First-principles data

formula & space group & system & functional & result \\
\hline
K2MgH4 & I4/mmm & - & DFT (PBEsol) & elastic stiffness constant C33 43.90 GPa; elastic stiffness constant C44 14.87 GPa; Poisson's ratio (Hill) 0.198; polycrystalline longitudinal sound velocity 5.450 km/s; transverse elastic wave velocity in the polycrystal 3.345 km/s; θ_D^el 443.1 K \\
Ir2B3 & P63/mmc & - & HSE03 & elastic stiffness constant C33 852.1 GPa; elastic stiffness constant C44 130.6 GPa; Poisson's ratio (Hill) 0.329; polycrystalline longitudinal sound velocity 5.860 km/s; transverse elastic wave velocity in the polycrystal 2.957 km/s; θ_D^el 457.6 K \\
MgSc2ZrO6 & R3 & - & DFT (PBEsol) & elastic stiffness constant C33 239.0 GPa; elastic stiffness constant C44 78.32 GPa; Poisson's ratio (Hill) 0.300; polycrystalline longitudinal sound velocity 7.953 km/s; transverse elastic wave velocity in the polycrystal 4.249 km/s; θ_D^el 624.9 K \\
HfZrAg & P4/nmm & - & N12 & elastic stiffness constant C33 139.7 GPa; elastic stiffness constant C44 67.42 GPa; Poisson's ratio (Hill) 0.321; polycrystalline longitudinal sound velocity 4.119 km/s; transverse elastic wave velocity in the polycrystal 2.115 km/s; θ_D^el 257.8 K \\
ScPd6Ge2 & P-62m & on the lattice of ScPd6Sn2 & DFT (PBEsol) & elastic stiffness constant C33 112.7 GPa; elastic stiffness constant C44 34.86 GPa; Poisson's ratio (Hill) 0.384 \\
CsLaS2 & P63/mmc & - & DFT (PBEsol) & elastic stiffness constant C33 67.00 GPa; elastic stiffness constant C44 19.63 GPa; Poisson's ratio (Hill) 0.276; polycrystalline longitudinal sound velocity 3.916 km/s; transverse elastic wave velocity in the polycrystal 2.178 km/s; θ_D^el 228.9 K \\
Li4RhAg3 & R-3m & - & DFT (PBEsol) & elastic stiffness constant C33 123.2 GPa; elastic stiffness constant C44 17.21 GPa; Poisson's ratio (Hill) 0.366; polycrystalline longitudinal sound velocity 3.611 km/s; transverse elastic wave velocity in the polycrystal 1.661 km/s; θ_D^el 232.0 K \\
SbGaCl6 & R-3 & - & hybrid DFT (HSE06) & elastic stiffness constant C33 59.16 GPa; elastic stiffness constant C44 27.06 GPa; Poisson's ratio (Hill) 0.204; polycrystalline longitudinal sound velocity 3.815 km/s; transverse elastic wave velocity in the polycrystal 2.327 km/s; θ_D^el 262.0 K \\
Zr4SSe6Te & P3m1 & - & rVV10 & elastic stiffness constant C33 44.39 GPa; elastic stiffness constant C44 11.05 GPa; Poisson's ratio (Hill) 0.244 \\
Mo4IrRhCo2 & P4/mmm & - & DFT (r2SCAN) & elastic stiffness constant C33 480.7 GPa; elastic stiffness constant C44 183.6 GPa; Poisson's ratio (Hill) 0.285; polycrystalline longitudinal sound velocity 6.347 km/s; transverse elastic wave velocity in the polycrystal 3.482 km/s; θ_D^el 483.0 K \\
BaHOBr & P63mc & lattice fixed to that of SrHOBr & optB88-vdW & elastic stiffness constant C33 104.7 GPa; elastic stiffness constant C44 10.89 GPa; Poisson's ratio (Hill) 0.427; polycrystalline longitudinal sound velocity 3.818 km/s; transverse elastic wave velocity in the polycrystal 1.365 km/s; θ_D^el 169.7 K \\
Ga3Al3P4Sb2 & P3m1 & on the lattice of Ga3Al3P4As2 & DFT (r2SCAN) & elastic stiffness constant C33 194.6 GPa; elastic stiffness constant C44 37.93 GPa; Poisson's ratio (Hill) 0.309; polycrystalline longitudinal sound velocity 6.189 km/s; transverse elastic wave velocity in the polycrystal 3.253 km/s; θ_D^el 391.4 K \\
Au6NiBi & P4/mmm & lattice fixed to that of Pd6NiBi & hybrid DFT (HSE06) & elastic stiffness constant C33 288.6 GPa; elastic stiffness constant C44 52.39 GPa; Poisson's ratio (Hill) 0.430; polycrystalline longitudinal sound velocity 4.028 km/s; transverse elastic wave velocity in the polycrystal 1.407 km/s; θ_D^el 190.0 K \\
Na2AgCuTe2 & P-6m2 & - & DFT (PBEsol) & elastic stiffness constant C33 23.99 GPa; elastic stiffness constant C44 9.72 GPa; Poisson's ratio (Hill) 0.294; polycrystalline longitudinal sound velocity 3.193 km/s; transverse elastic wave velocity in the polycrystal 1.726 km/s; θ_D^el 196.9 K \\
Al3NO7 & R3m & - & DFT (r2SCAN) & elastic stiffness constant C33 250.9 GPa; elastic stiffness constant C44 67.55 GPa; Poisson's ratio (Hill) 0.281; polycrystalline longitudinal sound velocity 8.755 km/s; transverse elastic wave velocity in the polycrystal 4.834 km/s; θ_D^el 738.5 K \\
Cu3TaS3Te & R3m & - & DFT (r2SCAN) & elastic stiffness constant C33 75.11 GPa; elastic stiffness constant C44 32.55 GPa; Poisson's ratio (Hill) 0.237; polycrystalline longitudinal sound velocity 3.730 km/s; transverse elastic wave velocity in the polycrystal 2.190 km/s; θ_D^el 257.6 K \\
RbNiO6I & P312 & - & DFT (PBEsol) & elastic stiffness constant C33 59.88 GPa; elastic stiffness constant C44 14.50 GPa; Poisson's ratio (Hill) 0.287; polycrystalline longitudinal sound velocity 4.644 km/s; transverse elastic wave velocity in the polycrystal 2.537 km/s; θ_D^el 339.6 K \\
Ti2CoNi2Si4 & P-3m1 & - & DFT (r2SCAN) & elastic stiffness constant C33 228.3 GPa; elastic stiffness constant C44 43.13 GPa; Poisson's ratio (Hill) 0.354; polycrystalline longitudinal sound velocity 6.816 km/s; transverse elastic wave velocity in the polycrystal 3.236 km/s; θ_D^el 451.9 K \\
FeIr2Ga3 & P4/mmm & on the lattice of FeCo2Ga3 & hybrid DFT (HSE06) & elastic stiffness constant C33 570.2 GPa; elastic stiffness constant C44 165.5 GPa; Poisson's ratio (Hill) 0.307; polycrystalline longitudinal sound velocity 6.190 km/s; transverse elastic wave velocity in the polycrystal 3.265 km/s; θ_D^el 477.0 K \\
Lu2SbBi & R-3m & - & DFT (r2SCAN) & elastic stiffness constant C33 105.3 GPa; elastic stiffness constant C44 54.76 GPa; Poisson's ratio (Hill) 0.229; polycrystalline longitudinal sound velocity 3.506 km/s; transverse elastic wave velocity in the polycrystal 2.079 km/s; θ_D^el 223.4 K \\
MgAg2Sn & P4/mmm & - & DFT (PBEsol) & elastic stiffness constant C33 110.2 GPa; elastic stiffness constant C44 22.76 GPa; Poisson's ratio (Hill) 0.366; polycrystalline longitudinal sound velocity 3.762 km/s; transverse elastic wave velocity in the polycrystal 1.730 km/s; θ_D^el 217.9 K \\
AgTlSiSe4 & I-4 & - & DFT (r2SCAN) & elastic stiffness constant C33 42.46 GPa; elastic stiffness constant C44 21.18 GPa; Poisson's ratio (Hill) 0.273; polycrystalline longitudinal sound velocity 3.015 km/s; transverse elastic wave velocity in the polycrystal 1.685 km/s; θ_D^el 187.3 K \\
Na2HfTaO6 & P4/mmm & - & DFT (PBEsol) & elastic stiffness constant C33 412.6 GPa; elastic stiffness constant C44 55.60 GPa; Poisson's ratio (Hill) 0.281; polycrystalline longitudinal sound velocity 6.782 km/s; transverse elastic wave velocity in the polycrystal 3.744 km/s; θ_D^el 528.4 K \\
TiNbMo6 & P4/mmm & - & DFT (PBEsol) & elastic stiffness constant C33 431.0 GPa; elastic stiffness constant C44 80.87 GPa; Poisson's ratio (Hill) 0.322; polycrystalline longitudinal sound velocity 6.299 km/s; transverse elastic wave velocity in the polycrystal 3.226 km/s; θ_D^el 431.4 K \\